At the HSE06-D3(BJ)//r2SCAN+rVV10 level, the etch step (*O)SiF3 + HF(g) → *OH + SiF4(g) (HF breaking the last Si-O back bond; once the site has reacted with 2 HF) on amorphous SiO2 with 1.4 free OH per nm² (at the Si that starts bonded to F at 1.56, F at 1.57, F at 1.58 and O at 1.59 Å, whose 1.59 Å bond breaks, 1.45 nm² cell) (remark: one patch of a glass that a learned potential made; one site of one small amorphous model; the surface is metastable, as it has a lower form) shows a theoretical electronic gap of the starting thin slab model, counting surface states of 6.79 eV, an E_HOMO − E_vac of the slab before reaction of -8.91 eV, a slab LUMO energy vs. vacuum before the reaction step of -2.13 eV, a theoretical transition-state bandgap of the thin slab with surface states of 6.83 eV, a theoretical HOMO–LUMO gap of the thin slab after the step (including surface states, any gaseous product removed) of 6.78 eV and a slab HOMO energy vs. vacuum after reaction, with any gas-phase product removed of -8.42 eV.